compound  space group  theory  remark  ΔH_mix relative to Sr₂V₂O₇ (C2/m) and Ba₂V₂O₇ (C2/m) [meV per atom]
barium strontium vanadium oxide BaSrV₂O₇  C2  DFT (r2SCAN)  doubtful: the cell and its end members may not have kept one structure  -0.892